Relaxed structures from a DFT study of anatase TiO2 with 1 Nd for Ti and 1 interstitial H in 16 formula units; lowest arrangement found, stress-free

They can include metastable forms, forms that only their symmetry keeps from distorting, and reference structures, such as a clean host or a free molecule. Many lattices were held, and may come from another functional. Learned potentials proposed many of the starting structures, and made any amorphous part.

A crystal, started in the anatase structure (NdTi15HO32), loosely relaxed in PBEsol with the lattice free:
{"group": "Pm", "cell": {"a": 7.553, "b": 7.625, "c": 9.906, "beta": 90.21}, "sites": [["H", "1b", 0.0742, 0.5, 0.7569], ["Nd", "1b", 0.26, 0.5, 0.4978], ["O", "1a", 0.2515, 0, 0.2928], ["O", "1a", 0.2554, 0, 0.7684], ["O", "1a", 0.4996, 0, 0.0413], ["O", "1a", 0.5054, 0, 0.4473], ["O", "1a", 0.7356, 0, 0.7071], ["O", "1a", 0.7515, 0, 0.2921], ["O", "1a", 0.9936, 0, 0.0421], ["O", "1a", 0.9986, 0, 0.4483], ["O", "1b", 0.0002, 0.5, 0.0311], ["O", "1b", 0.2023, 0.5, 0.7372], ["O", "1b", 0.2529, 0.5, 0.2668], ["O", "1b", 0.4991, 0.5, 0.0338], ["O", "1b", 0.543, 0.5, 0.4314], ["O", "1b", 0.7577, 0.5, 0.2346], ["O", "1b", 0.7639, 0.5, 0.7052], ["O", "1b", 0.9744, 0.5, 0.4277], ["O", "2c", 0.003, 0.2459, 0.1982], ["O", "2c", 0.2479, 0.2486, 0.9656], ["O", "2c", 0.2536, 0.2152, 0.571], ["O", "2c", 0.4978, 0.2703, 0.7957], ["O", "2c", 0.5024, 0.2464, 0.1989], ["O", "2c", 0.7457, 0.2444, 0.9545], ["O", "2c", 0.7551, 0.246, 0.5507], ["O", "2c", 0.9934, 0.2442, 0.7991], ["Ti", "1a", 0.2518, 0, 0.4861], ["Ti", "1a", 0.5057, 0, 0.2418], ["Ti", "1a", 0.7508, 0, 0.4989], ["Ti", "1a", 0.9974, 0, 0.2434], ["Ti", "1b", 0.0155, 0.5, 0.2301], ["Ti", "1b", 0.5288, 0.5, 0.2323], ["Ti", "1b", 0.7603, 0.5, 0.5115], ["Ti", "2c", 0.2524, 0.2325, 0.7699], ["Ti", "2c", 0.4977, 0.2512, 0.0032], ["Ti", "2c", 0.748, 0.2451, 0.7524], ["Ti", "2c", 0.9926, 0.2476, 0.0013]]}

A crystal, started in the anatase structure (NdTi15HO32), relaxed in PBEsol with the lattice free:
{"group": "Pm", "cell": {"a": 7.548, "b": 7.579, "c": 9.943, "beta": 90.59}, "sites": [["H", "1a", 0.3062, 0, 0.2501], ["Nd", "1b", 0.5, 0.5, 0.9957], ["O", "1a", 0.0054, 0, 0.7957], ["O", "1a", 0.0275, 0, 0.2098], ["O", "1a", 0.2494, 0, 0.5416], ["O", "1a", 0.2541, 0, 0.9518], ["O", "1a", 0.4367, 0, 0.2508], ["O", "1a", 0.5034, 0, 0.7973], ["O", "1a", 0.7598, 0, 0.949], ["O", "1a", 0.762, 0, 0.5446], ["O", "1b", 0.2117, 0.5, 0.9314], ["O", "1b", 0.258, 0.5, 0.5342], ["O", "1b", 0.5013, 0.5, 0.7657], ["O", "1b", 0.509, 0.5, 0.2351], ["O", "1b", 0.7459, 0.5, 0.5312], ["O", "1b", 0.7853, 0.5, 0.9245], ["O", "1b", 0.9824, 0.5, 0.2067], ["O", "1b", 0.9965, 0.5, 0.7288], ["O", "2c", 0.0011, 0.2459, 0.053], ["O", "2c", 0.0027, 0.2506, 0.4555], ["O", "2c", 0.2475, 0.2689, 0.2989], ["O", "2c", 0.2525, 0.2455, 0.6987], ["O", "2c", 0.5038, 0.2439, 0.4622], ["O", "2c", 0.5206, 0.2182, 0.0728], ["O", "2c", 0.7492, 0.245, 0.6985], ["O", "2c", 0.7523, 0.2277, 0.2989], ["Ti", "1a", 0.0058, 0, 0], ["Ti", "1a", 0.2506, 0, 0.7438], ["Ti", "1a", 0.5048, 0, 0.9916], ["Ti", "1a", 0.757, 0, 0.7471], ["Ti", "1b", 0.2248, 0.5, 0.7324], ["Ti", "1b", 0.7376, 0.5, 0.729], ["Ti", "1b", 0.9963, 0.5, 0.0133], ["Ti", "2c", 0.005, 0.2474, 0.2545], ["Ti", "2c", 0.2531, 0.251, 0.5018], ["Ti", "2c", 0.5076, 0.2565, 0.268], ["Ti", "2c", 0.7574, 0.2463, 0.5022]]}

A crystal, started in the anatase structure (NdTi15HO32), relaxed in r2SCAN+rVV10 with the lattice free:
{"group": "Pm", "cell": {"a": 7.559, "b": 7.585, "c": 9.933, "beta": 90.51}, "sites": [["H", "1a", 0.312, 0, 0.2533], ["Nd", "1b", 0.4979, 0.5, 0.9962], ["O", "1a", 0.0049, 0, 0.7946], ["O", "1a", 0.0281, 0, 0.2097], ["O", "1a", 0.2498, 0, 0.5406], ["O", "1a", 0.2534, 0, 0.951], ["O", "1a", 0.4403, 0, 0.2575], ["O", "1a", 0.5033, 0, 0.7954], ["O", "1a", 0.7593, 0, 0.9488], ["O", "1a", 0.7615, 0, 0.5442], ["O", "1b", 0.2103, 0.5, 0.9313], ["O", "1b", 0.2567, 0.5, 0.534], ["O", "1b", 0.5007, 0.5, 0.7647], ["O", "1b", 0.5134, 0.5, 0.2361], ["O", "1b", 0.7469, 0.5, 0.5308], ["O", "1b", 0.7836, 0.5, 0.925], ["O", "1b", 0.9808, 0.5, 0.2067], ["O", "1b", 0.9959, 0.5, 0.7293], ["O", "2c", 0.0004, 0.2459, 0.0524], ["O", "2c", 0.003, 0.2505, 0.4554], ["O", "2c", 0.248, 0.2701, 0.2981], ["O", "2c", 0.2518, 0.2456, 0.6986], ["O", "2c", 0.504, 0.2463, 0.4631], ["O", "2c", 0.517, 0.2164, 0.0731], ["O", "2c", 0.7495, 0.2452, 0.6986], ["O", "2c", 0.7527, 0.2258, 0.2986], ["Ti", "1a", 0.0063, 0, 0.9996], ["Ti", "1a", 0.2498, 0, 0.7431], ["Ti", "1a", 0.5054, 0, 0.9896], ["Ti", "1a", 0.7571, 0, 0.7466], ["Ti", "1b", 0.2237, 0.5, 0.7324], ["Ti", "1b", 0.737, 0.5, 0.7291], ["Ti", "1b", 0.9946, 0.5, 0.0127], ["Ti", "2c", 0.0056, 0.2473, 0.2542], ["Ti", "2c", 0.2534, 0.2514, 0.5015], ["Ti", "2c", 0.5088, 0.2564, 0.2688], ["Ti", "2c", 0.7581, 0.2464, 0.5021]]}

A crystal, started in the anatase structure (NdTi15HO32), relaxed in LDA with the lattice free:
{"group": "Pm", "cell": {"a": 7.474, "b": 7.519, "c": 9.851, "beta": 90.62}, "sites": [["H", "1a", 0.2942, 0, 0.2365], ["Nd", "1b", 0.4996, 0.5, 0.9949], ["O", "1a", 0.0058, 0, 0.7979], ["O", "1a", 0.0347, 0, 0.2112], ["O", "1a", 0.2467, 0, 0.5425], ["O", "1a", 0.2553, 0, 0.9545], ["O", "1a", 0.4272, 0, 0.2337], ["O", "1a", 0.5035, 0, 0.8003], ["O", "1a", 0.7598, 0, 0.9514], ["O", "1a", 0.7673, 0, 0.546], ["O", "1b", 0.2097, 0.5, 0.9309], ["O", "1b", 0.2632, 0.5, 0.5341], ["O", "1b", 0.4993, 0.5, 0.765], ["O", "1b", 0.5099, 0.5, 0.2368], ["O", "1b", 0.7418, 0.5, 0.5297], ["O", "1b", 0.7857, 0.5, 0.9234], ["O", "1b", 0.9807, 0.5, 0.2089], ["O", "1b", 0.9957, 0.5, 0.7252], ["O", "2c", 0.0034, 0.2533, 0.4565], ["O", "2c", 0.2488, 0.2706, 0.2992], ["O", "2c", 0.2535, 0.2454, 0.6998], ["O", "2c", 0.504, 0.2356, 0.4615], ["O", "2c", 0.5306, 0.2219, 0.0731], ["O", "2c", 0.7473, 0.2448, 0.6993], ["O", "2c", 0.753, 0.2237, 0.2994], ["O", "2c", 0.9999, 0.2463, 0.0542], ["Ti", "1a", 0.0052, 0, 0.0011], ["Ti", "1a", 0.2519, 0, 0.7457], ["Ti", "1a", 0.5047, 0, 0.9977], ["Ti", "1a", 0.7559, 0, 0.749], ["Ti", "1b", 0.2264, 0.5, 0.7319], ["Ti", "1b", 0.7382, 0.5, 0.728], ["Ti", "1b", 0.9951, 0.5, 0.0145], ["Ti", "2c", 0.0032, 0.2478, 0.2555], ["Ti", "2c", 0.2539, 0.2503, 0.5025], ["Ti", "2c", 0.5051, 0.2559, 0.2669], ["Ti", "2c", 0.7574, 0.2455, 0.5024]]}

A crystal, started in the anatase structure (1 H, 1 Nd, 32 O and 15 Ti atoms), loosely relaxed in PBEsol with the lattice free:
49
Lattice="7.5785 -0.0012 -0.0532 -0.0013 7.5861 -0.0316 -0.0659 -0.0394 9.7766" pbc="T T T"
O 3.848 5.696 0.059
O 3.738 1.865 0.177
O 0.118 1.891 0.495
O 0.075 5.714 0.511
O 4.289 0.16 1.747
O 3.751 3.618 1.789
H 6.051 0.074 1.935
O 7.058 0.025 1.974
O 0.117 3.821 2.053
Ti 3.804 1.873 2.331
Nd 3.56 5.732 2.371
Ti 0.012 2.002 2.471
Ti 7.456 5.639 2.512
O 1.884 1.716 2.822
O 5.691 2.082 2.869
O 5.7 5.632 3.036
O 1.533 6.18 3.104
O 3.771 1.781 4.359
O 0.011 1.892 4.441
O 7.484 5.43 4.61
O 3.676 5.64 4.709
Ti 5.656 1.872 4.833
Ti 1.892 1.857 4.882
Ti 5.494 5.621 4.952
Ti 1.681 5.666 5.029
O 5.695 7.558 5.246
O 1.903 3.726 5.309
O 5.564 3.712 5.329
O 1.796 -0.004 5.404
O 1.867 1.879 6.898
O 5.731 1.856 6.851
O 5.697 5.647 6.916
O 1.804 5.659 6.953
Ti 5.703 0 7.238
Ti 1.897 0.01 7.327
Ti 1.888 3.754 7.311
Ti 5.686 3.757 7.285
O 3.792 -0.005 7.628
O 3.78 3.707 7.661
O 0.012 -0.01 7.778
O -0.015 3.741 7.777
O 5.725 -0.003 9.21
O 5.706 3.707 9.295
O 1.865 3.782 9.284
O 1.88 7.529 9.311
Ti 3.867 7.464 9.547
Ti 3.807 3.619 9.622
Ti 0.025 3.771 9.743
Ti 0.034 7.539 9.671

A crystal, started in the anatase structure (1 H, 1 Nd, 32 O and 15 Ti atoms), loosely relaxed in PBEsol with the lattice free:
49
Lattice="7.5762 -0.0021 -0.0349 -0.0021 7.5539 -0.0065 -0.0427 -0.0081 9.9725" pbc="T T T"
Nd 0.012 3.781 0.008
Ti 3.757 3.767 0.09
O 3.8 1.845 0.505
O 3.751 5.697 0.481
O 0.07 1.612 0.737
O 0.113 5.952 0.694
O 3.637 3.775 2.014
O 3.933 7.537 2.061
O 0.061 3.75 2.335
Ti 3.784 1.862 2.527
Ti 3.667 5.723 2.496
O 7.231 0 2.648
Ti 0.01 1.959 2.674
Ti 0.009 5.875 2.655
H 5.744 4.282 2.841
O 5.657 5.271 2.872
O 1.91 1.764 2.984
O 5.624 2.107 2.977
O 1.889 5.791 2.968
O 3.785 1.842 4.527
O 3.813 5.705 4.464
O -0.005 1.881 4.632
O -0.018 5.669 4.637
Ti 1.92 1.84 4.968
Ti 5.683 1.896 4.96
Ti 1.917 5.652 5.006
Ti 5.704 5.671 5.074
O 1.89 3.769 5.302
O 5.658 3.769 5.325
O 5.653 0.002 5.393
O 1.931 7.54 5.406
O 1.863 1.844 6.949
O 1.863 5.686 6.941
O 5.66 1.853 6.96
O 5.67 5.686 6.952
Ti 5.453 3.749 7.32
Ti 1.755 3.753 7.286
O 3.731 3.776 7.34
Ti 1.905 0.002 7.42
Ti 5.636 0.027 7.411
O -0.022 3.77 7.652
O -0.013 0.001 7.907
O 3.777 7.54 7.893
O 2.1 3.736 9.223
O 5.377 3.771 9.292
O 1.916 0.016 9.429
O 5.651 7.541 9.417
Ti -0.005 0.004 9.827
Ti 3.781 -0.01 9.93

A crystal, started in the anatase structure (1 H, 1 Nd, 32 O and 15 Ti atoms), loosely relaxed in PBEsol with the lattice free:
49
Lattice="7.6646 -0.0031 0.0121 -0.003 7.512 0.0073 0.0151 0.0082 9.8873" pbc="T T T"
Ti 3.856 0.011 0.05
Ti 7.632 0.007 0.048
Ti 3.727 3.763 0.139
Ti 7.502 3.758 0.132
O 3.858 1.85 0.517
O 7.643 1.851 0.515
O 3.887 5.666 0.516
O 7.598 5.663 0.517
O 3.966 3.764 2.124
O 7.54 3.764 2.128
O 0.125 7.506 2.085
O 3.74 7.505 2.099
Ti 0.005 1.892 2.492
Ti 3.917 1.885 2.504
Ti 3.972 5.675 2.494
Ti 7.562 5.678 2.497
H 1.927 4.291 2.708
O 1.928 2.065 2.784
O 1.926 5.281 2.762
O 5.77 1.777 2.924
O 5.764 5.746 2.908
O 3.889 1.89 4.459
O 7.641 1.891 4.465
O 3.893 5.632 4.452
O 7.626 5.628 4.46
O 1.926 7.494 4.541
Ti 1.934 1.937 4.71
Ti 1.928 5.793 4.802
Ti 5.767 1.88 4.945
Ti 5.76 5.64 5.016
O 1.932 3.735 5.074
O 5.764 0.023 5.459
O 5.754 3.757 5.472
O 1.934 1.546 6.652
O 1.933 5.93 6.703
O 5.765 1.885 7.018
O 5.754 5.661 6.984
Nd 1.925 3.72 7.365
Ti 5.762 0.026 7.489
Ti 5.755 3.756 7.529
Ti 1.932 7.516 7.608
O 3.866 0.008 7.961
O 7.663 7.514 7.973
O 4.001 3.842 8.11
O 7.511 3.854 8.088
O 1.933 0.013 9.502
O 5.764 0.026 9.503
O 5.752 3.698 9.685
O 1.942 3.755 9.764
